{"formula": "CaCuAl", "sg": "I4/mmm", "case": "neutral Ca vacancy, 30-atom cell, from the pure elements", "xc": "GGA-PBEsol", "energy of formation [eV]": 2.7}
{"formula": "MgAl4O7", "sg": "C2/c, #15", "case": "neutral oxygen vacancy defect (v_{O}) (site 3 of 4), 48-atom supercell, referenced to the pure elements", "xc": "HSE", "energy of formation [eV]": 6.6}
{"formula": "CsCr5S8", "sg": "C2/m", "case": "neutral Cr vacancy (site 3 of 3), 28-atom cell, from the pure elements", "xc": "r²SCAN", "remark": "not the ground state", "energy of formation [eV]": 4.4}
{"formula": "HgIn2S4", "sg": "I4_1/amd, #141", "case": "neutral indium vacancy defect (v_{In}), 28-atom supercell, referenced to the pure elements", "xc": "MACE-MPA-0 (machine-learned potential)", "energy of formation [eV]": 4.6}
{"formula": "TaNb2Ir", "sg": "P4_2/mmc, #131", "case": "neutral interstitial nitrogen atom (N_{i}), 32-atom supercell, referenced to the pure elements", "xc": "GGA-PBEsol", "remark": "doubtful: the cell's symmetry or starting geometry may have kept it from a lower structure", "energy of formation [eV]": 0.2}
{"formula": "MgY2Pd3Al4", "sg": "P-4m2, #115", "case": "neutral interstitial krypton atom (Kr_{i}), 30-atom supercell, referenced to the pure elements", "xc": "PET-OMat-S (machine-learned potential)", "energy of formation [eV]": 3.4}
{"formula": "NbMo5PtAg", "sg": "Pmm2, #25", "case": "neutral molybdenum vacancy defect (v_{Mo}) (site 3 of 3), 32-atom supercell, referenced to the pure elements", "xc": "PET-MAD-S 1.6 (machine-learned potential)", "energy of formation [eV]": 2.2}
{"formula": "MnRuCoSi", "sg": "F-43m, #216", "case": "neutral cobalt vacancy defect (v_{Co}), 32-atom supercell, referenced to the pure elements", "xc": "mBEEF", "remark": "doubtful: it includes the strain energy of another functional's geometry", "energy of formation [eV]": 1.8}